First-principles data

* amorphous InGaZnO4 with a low mass density of 5.24 g cm⁻³, O atom (neighbours Ga at 1.81 Å (which has 4 O), Zn at 1.93 Å (4 O), In at 2.04 Å (5 O)), defect-free, melt-quenched sample 5: LAK ΔSCF on r2SCAN geometries (remark: not checked against measurements; a learned potential made the glass) O 1s chemical shift in binding energy, referenced to the average of all O sites in the defect-free film -0.53 eV
* monoclinic HfO2 (#14), substitutional Sc impurity at the Hf site (Sc_Hf), defects of charge -1, no scattering by free electrons or holes, mean over crystal directions: HSE06 (partly with r2SCAN force constants) + T-matrix and Boltzmann transport (remark: the same calculation in r2SCAN missed its lab check on dopants that give free carriers; the defect's scattering is probably a little low; the host's anharmonic force constants fit less well than usual) lattice contribution to the thermal conductivity at 300 K with 1 × 10¹⁷ defects per cm³ 13.1 W/(m·K), lattice thermal conductivity (LTC) with 1 × 10^18 defects/cm^3 at T = 300 K 13.0 W/(m·K), 300 K lattice thermal conductivity at a defect density of 1E19 cm-3 13.0 W/(m·K), lattice thermal conductivity at 300 K for a defect concentration of 1 × 10²⁰ cm⁻³ 12.2 W/(m·K), κ_ph (T = 300 K, n_def = 1 × 10²¹ cm⁻³) 8.98 W/(m·K)
* α-quartz SiO2, B–As defect pair (B_Si–As_Si), charge-state-specific ground-state geometry: HSEsol (remark: the supercell may bias an open shell's anisotropy; not checked against measurements) minimum principal component of the elastic dipole tensor, charge state +1, Fermi level at the valence band maximum (positive for expansion) -6.5 eV, elastic dipole tensor, middle principal component, q = +1, E_F at VBM, positive if the defect expands the lattice -3.8 eV, elastic dipole tensor, max. principal value (q = +1, E_F at VBM, > 0 for expansion) -3.3 eV